{"compound": "ruthenium niobium oxide RuNbO4", "space_group": "I-4m2, #119", "method": "GGA-PBEsol", "heat of formation [eV/atom]": -1.84}
{"compound": "AuCK5Se", "space_group": "R3m, #160", "method": "SevenNet-0 (machine-learned potential)", "heat of formation [eV/atom]": -0.10}
{"compound": "C3Ge3Si4Zr2", "space_group": "P3m1, #156", "method": "rev-vdW-DF2", "heat of formation [eV/atom]": 0.10}
{"compound": "PtCuGa6 intermetallic", "space_group": "P-6m2, #187", "method": "GGA-PBEsol", "heat of formation [eV/atom]": -0.12}
{"compound": "Hf3ZrTi2N6", "space_group": "Pm", "method": "RPBE", "remark": "doubtful: it includes the strain energy of another functional's geometry", "heat of formation [eV/atom]": -1.75}
{"compound": "In2GaP2As", "space_group": "Imm2", "method": "r²SCAN", "heat of formation [eV/atom]": -0.39}
{"compound": "Mo2SeTe3", "space_group": "P-3m1, #164", "system": "P-3m1 chemical order, 5% hetero-pairs", "method": "rev-vdW-DF2", "heat of formation [eV/atom]": -0.31}
{"compound": "C2SiTa", "space_group": "P63mc, #186", "method": "GGA-PBEsol", "heat of formation [eV/atom]": 0.10}
{"compound": "HgTe", "space_group": "P63/mmc", "method": "r²SCAN+D4", "remark": "doubtful: it includes the strain energy of another functional's geometry", "heat of formation [eV/atom]": -0.02, "lab value": "HgTe (F-43m): formation enthalpy -33.9 kJ/mol, or -0.176 eV/atom (298 K)"}
{"compound": "WOS", "space_group": "Cmmm", "method": "GGA-PBEsol", "heat of formation [eV/atom]": -1.09}
{"compound": "vanadium silver oxide V9Ag3O16", "space_group": "P-4m2, #115", "method": "PBE+U", "heat of formation [eV/atom]": -2.09}
{"compound": "Ba3Zr2Te7", "space_group": "I4/mmm", "method": "LAK", "remark": "doubtful: it includes the strain energy of another functional's geometry", "heat of formation [eV/atom]": -1.27}
{"compound": "yttrium tantalum oxide Y3TaO7", "space_group": "Cmme, #67", "method": "r²SCAN", "remark": "doubtful: it includes the strain energy of another functional's geometry", "heat of formation [eV/atom]": -3.49}
{"compound": "indium gallium aluminum antimonide InGaAlSb3", "space_group": "Imm2, #44", "method": "LAK", "remark": "doubtful: it includes the strain energy of another functional's geometry", "heat of formation [eV/atom]": -0.25}
{"compound": "NbOSe", "space_group": "Cmmm, #65", "method": "GGA-PBE", "heat of formation [eV/atom]": -1.50}
{"compound": "Mg5S4Te", "space_group": "R3m, #160", "method": "r²SCAN", "remark": "doubtful: it includes the strain energy of another functional's geometry", "heat of formation [eV/atom]": -1.49}
{"compound": "hafnium tin sulfide HfSnS4", "space_group": "R-3m, #166", "method": "GGA-PBE", "heat of formation [eV/atom]": -0.64}
{"compound": "HfZrZn6 intermetallic", "space_group": "I4mm, #107", "method": "RPBE", "remark": "doubtful: it includes the strain energy of another functional's geometry", "heat of formation [eV/atom]": -0.23}
{"compound": "strontium barium hafnium oxide SrBaHf2O6", "space_group": "Fm-3m, #225", "method": "LDA", "remark": "doubtful: it includes the strain energy of another functional's geometry", "heat of formation [eV/atom]": -3.67}
{"compound": "Re2SSe3", "space_group": "Cm, #8", "method": "LDA", "remark": "doubtful: it includes the strain energy of another functional's geometry", "heat of formation [eV/atom]": -0.38}
{"compound": "magnesium cadmium zinc sulfide MgCd2ZnS4", "space_group": "P3m1, #156", "method": "GGA-PBE", "remark": "doubtful: it includes the strain energy of another functional's geometry", "heat of formation [eV/atom]": -0.87}
{"compound": "HfZrTi2Si8", "space_group": "Cm", "method": "LAK", "remark": "doubtful: it includes the strain energy of another functional's geometry", "heat of formation [eV/atom]": -0.45}
{"compound": "titanium vanadium carbide TiVC2", "space_group": "Fd-3m, #227", "method": "GGA-PBEsol", "remark": "doubtful: it includes the strain energy of another functional's geometry", "heat of formation [eV/atom]": -0.72}
{"compound": "cadmium phosphide CdP4", "space_group": "P21/c, #14", "method": "r²SCAN", "heat of formation [eV/atom]": -0.14}
{"compound": "Au4TiS4", "space_group": "I-42m", "method": "r²SCAN", "remark": "doubtful: it includes the strain energy of another functional's geometry", "heat of formation [eV/atom]": -0.30}
{"compound": "potassium strontium arsenide K5Sr2As3", "space_group": "I4/mmm, #139", "method": "rSCAN", "remark": "doubtful: it includes the strain energy of another functional's geometry", "heat of formation [eV/atom]": -0.72}
{"compound": "AgBrClNa", "space_group": "R3m, #160", "method": "GGA-PBE", "heat of formation [eV/atom]": -1.07}
{"compound": "FePtNi2 intermetallic", "space_group": "Cmmm, #65", "method": "r²SCAN", "remark": "doubtful: it includes the strain energy of another functional's geometry", "heat of formation [eV/atom]": -0.14}
{"compound": "galena (PbS)", "space_group": "Fm-3m", "method": "PET-MAD-S 1.6 (machine-learned potential)", "heat of formation [eV/atom]": -0.71, "lab value": "formation enthalpy -100 kJ/mol (298 K)"}
{"compound": "niobium molybdenum selenide Nb3MoSe8", "space_group": "Pmm2, #25", "method": "PET-OMat-S (machine-learned potential)", "remark": "doubtful: it includes the strain energy of another functional's geometry", "heat of formation [eV/atom]": -0.79}
{"compound": "HfSe2Te2W", "system": "2D sheet", "method": "GGA-PBE", "remark": "doubtful: it includes the strain energy of another functional's geometry", "heat of formation [eV/atom]": -0.51}
{"compound": "SnZn2O3", "space_group": "P63mc", "method": "MACE-MPA-0 (machine-learned potential)", "heat of formation [eV/atom]": -1.36}